First-principles data

CsNaF2 in R-3m by PET-OMAD-S+D3(BJ) (machine-learned potential) → atomic volume 17.9 Å^3/atom
orthorhombic HfO8SiZr2 in Amm2, fixed HfZr2TiO8 cell by DFT-PBEsol → ⟨dNN⟩ 1.940 angstrom, mean distance between the silicon site and the 4 closest atoms 1.855 angstrom
tetragonal MoN2Ti in P4/mmm, fixed ZrTiN2 cell by LAK → calculated VBM–CBM gap 0.00 eV
CdZnSSe in P3m1, -1% biaxial strain in the (0001) plane by Stillinger-Weber (force field) → strain energy Es 2.019 meV per atom, average in-plane stress (tensile positive) -1.363 GPa
YScO3 in P3m1 by DFT-PBEsol → hole effective mass mh* harmonically averaged over directions 0.884 m0
cubic PbHfO3 in Pm-3m, at 4 GPa by DFT-PBEsol → hole effective mass mh* harmonically averaged over directions 0.465 m0
hcp iridium in P6_3/mmc, (0001) in-plane biaxial strain of -2% by DFT (LDA) (remark: doubtful) → mean magnitude of the group velocity on the Fermi surface 6.030 10⁵ m/s
TaMoSe4 in P-6m2, +0.8% uniaxial strain along [11-20] by rev-vdW-DF2 → atomic volume 21.4 Å^3/atom
tetragonal InLiO in P4/mmm by DFT-PBEsol → atomic volume 13.2 Å^3/atom
monoclinic NiS3Sb in C2/m by rVV10 → lowest optical phonon frequency at Γ (imaginary shown as negative) 58.58 1/cm
clinopyroxene magnesium metagermanate in C2/c, under 3 GPa by PBEsol+D3(BJ) → electron band mass 0.34 m0
monoclinic CaCdMg2Se4 in Cm, under biaxial strain of +3% in the (001) plane, other dimensions fixed by DFT-PBEsol → electron band mass 0.18 m0